DFT results

SiO2 on GaN(1-100), N vacancy with added 2 H (charge +3; 0.3 Å into the amorphous SiO2 from the interface; nearest its centre are O at 1.5 Å, Ga at 2.0 Å and H at 2.0 Å) in a stack; PBEsol on HSE06 geometries (remark: atoms' shifts narrowly missed their lab check; one small model of the interface; atoms move off their sites; the passivant doesn't stay bonded at the defect; a lower structure may be missing); defect-induced initial-state ΔE_B(Ga 2p) for one atom at a distance of 2.8 Å from the defect center 1.31 eV; defect-induced initial-state ΔE_B(O 1s) for one atom at a distance of 2.8 Å from the defect center 1.75 eV; defect-induced initial-state ΔE_B(O 1s) for one atom at a distance of 2.9 Å from the defect center 1.48 eV; defect-induced initial-state ΔE_B(Si 2p) for one atom at a distance of 3.3 Å from the defect center 0.96 eV; defect-induced initial-state ΔE_B(Ga 2p) for one atom at a distance of 3.7 Å from the defect center 1.36 eV; defect-induced initial-state ΔE_B(N 1s) for one atom at a distance of 4.1 Å from the defect center 1.61 eV